Computed values

r2SCAN predicts that TiPd₂In₂ (Pmmn, #59) has a 400–700 nm absorption cross section per volume of a sphere in water in the small-particle limit of 14 μm²/μm³ and a 700–1350 nm absorption cross section per volume of a sphere in water in the small-particle limit of 4.9 μm²/μm³.

r2SCAN predicts that hilgardite-type Pb₂B₅O₉I has a ΔE_hull of 4 meV atom⁻¹, a cohesive energy of 5.98 eV/atom, a volumetric mass density of 5.52 g/cc and a formation energy with SOC of -2.206 eV/atom.

r2SCAN gives Li₄NiCuGa₂ (P-4m2, #115) a gallium 4p occupation number per atom of 3.0 and an occupied Ga 4p band center relative to the Fermi level of -2.26 eV.

r²SCAN+rVV10 gives Ba₃Ge₂As₄ (C2/c, #15) an average net Bader charge per Ba atom of 1.35 e, an average net Bader charge per Ge atom of 0.26 e and an average net Bader charge per As atom of -1.15 e.

r²SCAN+U gives CuCoCrO₄ (P4₁22, #91) a VB effective density of states at 300 K of 1.2e+20 per cm³, a spacing between the uppermost valence band and the next one of like spin of 0.00 eV and an energy separation between the spin-up and spin-down valence-band maxima of 0.40 eV.

r2SCAN gives Y₂IrPtIn₄ (Amm2, #38) an imaginary part of the interband dielectric function at 3 eV of 14 and an imaginary part of the interband dielectric function at 5 eV of 7.9.

r2SCAN gives SrMg₄Rh₂ (P4₂/mnm, #136) a minimum Mg–Rh interatomic distance of 2.69 angstrom and a minimum Sr–Rh interatomic distance of 3.19 angstrom.

r2SCAN predicts that La4Pt2O (I4/mmm) has a main component V_zz of the EFG tensor at O of 3.19 ×10²¹ V/m², an asymmetry parameter η of the O EFG tensor of 0.00, an unsigned quadrupole coupling constant (QCC) of O of 1.98 MHz and a highest-frequency O NQR line of 0.593 MHz.

r²SCAN+rVV10 gives ZnGaAlTe₃Se (P1, #1) a formation energy of -0.58 eV/atom.

r²SCAN+rVV10 shifted to the HSE06 gap predicts that Rb₃Er₃PuS₈ (R-3m, #166) has a n(E ⊥ c) at 589 nm of 2.45 and a refractive index for 589 nm light polarised parallel to the c-axis of 2.10.

r2SCAN gives HfNbSi (P4/nmm, #129) a shortest Nb–Nb distance of 2.68 angstrom, a minimum Nb–Si interatomic distance of 2.72 angstrom and a minimum Hf–Si interatomic distance of 2.75 angstrom.

r2SCAN gives disilicon dinitride oxide (Si₂ON₂) (Cmc2₁, #36) an electron effective mass along a of 0.44 m₀, an effective electron mass in the c direction of 0.47 m₀ and an effective electron mass in the b direction of 0.50 m₀.

r2SCAN predicts that Co₂Ni₈Pt (C2/m, #12) has a size of the spin moment per cobalt atom with spin-orbit interaction included of 2.03 μB, a size of the spin moment per nickel atom with spin-orbit interaction included of 0.80 μB, a size of the spin moment per platinum atom with spin-orbit interaction included of 0.30 μB and a net spin moment with SOC of 9.89 μB per formula unit.

r2SCAN predicts that YPdAl₂ (Cmcm, #63) has a cell volume per atom of 19.0 Å3/atom.

r²SCAN+U+rVV10 gives TlV₂Cl₆ (C2/m, #12) a minimum V–Cl interatomic distance of 2.43 angstrom and a minimum Tl–Cl interatomic distance of 3.13 angstrom.

r2SCAN gives ordered Hf₀.₅Zr₀.₅P (P6₃mc, #186) a hafnium 5d occupation number per atom of 3.1, a zirconium 4d occupation number per atom of 3.1, an occupied Zr 4d band center relative to the Fermi level of -3.29 eV, a phosphorus 3p occupation number per atom of 3.8 and an occupied P 3p band center relative to the Fermi level of -4.04 eV.

r2SCAN gives Sc4Zn3Ga (R-3m) a shear modulus of elasticity of 51.6 GPa, a tensile modulus of 128 GPa, a Poisson ratio of 0.24, a volumetric mass density of 5.00 g/cc, a bulk modulus of elasticity of 83.6 GPa and an elastic anisotropy (universal index) of 1.4.

r2SCAN predicts that Y₃Mg₃RhCuGa (P-6, #174) has a second-order elastic constant C11 of 98.5 GPa, a second-order elastic constant C12 of 40.7 GPa, a second-order elastic constant C13 of 61.3 GPa, a second-order elastic constant C33 of 94.7 GPa and a second-order elastic constant C44 of 45.5 GPa.

r²SCAN+rVV10 predicts that ordered Ba₃BiI₀.₅Br₁.₅ (C2/m, #12) has a maximum ρλ over the transport axes of 49.8 ×10⁻¹⁶ Ω m².

r2SCAN gives Mg₈Rh₂Cu (C2/m, #12) a g(E_F) of 0.34 per eV per atom.

r2SCAN predicts that Lu₅In₃ (P6₃/mcm, #193) has an intensity reflection coefficient at 450 nm of 43 %, an intensity reflection coefficient at 550 nm of 60 %, an intensity reflection coefficient at 633 nm of 55 % and an intensity reflection coefficient at 650 nm of 55 %.

r²SCAN+rVV10 predicts that Ba₂ScGaS₅ (Cmc2₁, #36) has an energy separation between the two highest valence bands of 0.00 eV.

r²SCAN+rVV10 predicts that AgScP2Se6 (P-31c) has a silver 4d occupation number per atom of 9.9, an occupied Ag 4d band centre relative to the VBM of -3.03 eV, a scandium 3d occupation number per atom of 1.6, an occupied Sc 3d band centre relative to the VBM of -2.52 eV, a phosphorus 3p occupation number per atom of 3.0 and a selenium 4p occupation number per atom of 4.5.

r²SCAN+rVV10 predicts that ordered Rb₀.₇₅K₀.₂₅Cl (Pm-3m, #221) has a ΔE_hull of 11 meV atom⁻¹, a cohesive energy of 3.35 eV/atom and a volumetric mass density of 2.67 g/cc.

r2SCAN predicts that stannite Cu2CdSnS4 (I-42m) has a tin 5p occupation number per atom of 2.0, a sulfur 3p occupation number per atom of 4.9 and an occupied S 3p band centre relative to the VBM of -4.00 eV.

HSE06 gives CsRbVS₃ (C2/m, #12) a calculated bandgap energy of 2.02 eV.

r2SCAN predicts that ScRuH₃ (Cmc2₁, #36) has a bandgap (r2SCAN, SOC not included) of 0.71 eV.

r2SCAN gives YSc₂ (C2/m, #12) a second-order elastic constant C11 of 85.3 GPa, a second-order elastic constant C12 of 26.8 GPa, a second-order elastic constant C13 of 27.6 GPa, a second-order elastic constant C22 of 93.0 GPa, a second-order elastic constant C23 of 32.7 GPa and a second-order elastic constant C33 of 91.0 GPa.

r2SCAN predicts that Ca₂AlTiSi₂O₉F (P-1, #2) has a minimum Si–O interatomic distance of 1.63 angstrom, a minimum Al–F interatomic distance of 1.84 angstrom, a minimum Ti–O interatomic distance of 1.85 angstrom, a minimum Ca–O interatomic distance of 2.25 angstrom and a minimum Ca–F interatomic distance of 2.29 angstrom.

r2SCAN predicts that Mg₂VRh₅B₂ (P4/mbm, #127) has a net magnetic moment μ of 0.00 Bohr magnetons per atom.

r2SCAN predicts that CrRh₂Ir (P4/mmm, #123) has a bulk elastic modulus of 255 GPa.

r2SCAN gives Ba₂SrAg₃ (P4/mmm, #123) (remark: metallic, and in good metals electrons carry most of the heat) a B/G ratio of 2.14, a longitudinal sound velocity v_L of 2.75 km/s, a transverse sound velocity of 1.48 km/s, an average elastic wave velocity v_m of 1.65 km/s, a θ_Debye of 154 K and a minimum lattice thermal conductivity κ_min of 0.31 W m⁻¹ K⁻¹.